Simulation summary

| compound | case | method | remark | result |
|---|---|---|---|---|
| gaseous Rh(acac)(C2H4)2 | name: (acetylacetonato)bis(ethylene)rhodium | r²SCAN-D4//ωB97X-D3(BJ) | not checked against measurements | vertical IP 7.21 eV; AIE 7.07 eV; electron affinity E(optimized neutral) − E(optimized anion) 0.34 eV; first VDE of the corresponding monoanion 2.34 eV |
| gaseous Hf(iPr)Cl3 | name: trichloro(isopropyl)hafnium | PBE0-D3(BJ)//ωB97X-D3(BJ) | not checked against measurements | vertical IP 9.23 eV; AIE 8.42 eV; electron affinity (vertical) 0.25 eV; electron affinity E(optimized neutral) − E(optimized anion) 0.74 eV; first VDE of the corresponding monoanion 1.79 eV |
| gaseous HCNH | name: iminomethyl radical | B2GP-PLYP-D3(BJ)//ωB97X-D3(BJ) | not checked against measurements | vertical IP 8.70 eV; first VDE of the corresponding monoanion 0.72 eV |
| gaseous RuCl(CO) | name: carbonylchlororuthenium | r²SCAN-D4//ωB97X-D3(BJ) | not checked against measurements; a ground state's spin is unsure | vertical IP 9.29 eV; AIE 8.51 eV; electron affinity (vertical) 2.35 eV; electron affinity E(optimized neutral) − E(optimized anion) 2.58 eV |